Computed values

With PBEsol, we obtain for the Na-Li-Ca-Bi compound Na2Li2CaBi2 (space group R-3m) a formation energy from the elements of -0.60 eV/atom.
Calculations on the Ru-Rh-Ni compound Ru4RhNi (space group P3m1) with r2SCAN yield a formation energy from the elements of 0.07 eV/atom.
With r2SCAN, we obtain for Fr2CoF6 (francium cobalt fluoride) (space group Fm-3m) a formation energy from the elements of -2.48 eV/atom.
Calculations on Hf4TeS3H4Br4 (space group R3m) with optPBE-vdW yield a formation energy from the elements of -1.27 eV/atom.
Calculations on Ba4Hg2AsP3 (space group P1) with SevenNet-0 (machine-learned potential) (remark: doubtful: it relaxed to a cell whose proportions differ from the given one's by over 8%) yield a formation energy from the elements of -0.85 eV/atom.
Calculations on the V-Pd-Ag-Au compound V4Pd4Ag3Au (space group C2) with WC (remark: doubtful: it includes the strain energy of another functional's geometry) yield a formation energy from the elements of -0.02 eV/atom.
With HSE06, we obtain for PdCu19 (space group P4/mmm) a formation energy from the elements of -0.03 eV/atom.
Calculations on BiVO4 (bismuth vanadium oxide) (space group C2) with HSE06 yield a formation energy from the elements of -1.94 eV/atom.
With PBEsol, we obtain for Ag2HgGeTeS3 (space group P1) a formation energy from the elements of -0.19 eV/atom.
Calculations on BaGeP2 (space group I-42d) with LDA (remark: doubtful: it includes the strain energy of another functional's geometry) yield a formation energy from the elements of -0.59 eV/atom.
Calculations on the Pt-Au compound Pt2Au (space group P-3m1) with PET-OMat-S (machine-learned potential) yield a formation energy from the elements of 0.02 eV/atom.
With rev-vdW-DF2, we obtain for a free-standing 2D crystal of MoSSe (space group Pmma) (number of layers: 1) a formation energy from the elements of -0.79 eV/atom.
With LDA, we obtain for CsFeS2O8 (space group P-3) (remark: not the ground state; doubtful: it includes the strain energy of another functional's geometry) a formation energy from the elements of -1.78 eV/atom.
With TM, we obtain for Zr3SnO8 (zirconium tin oxide) (space group P-43m) a formation energy from the elements of -3.10 eV/atom.
With HSE06, we obtain for Sc9ZrIn2 (space group P4/mmm) a formation energy from the elements of -0.21 eV/atom.
With PBEsol, we obtain for the Fe-Sn-Pb compound Fe10SnPb (space group C2/m) a formation energy from the elements of 0.15 eV/atom.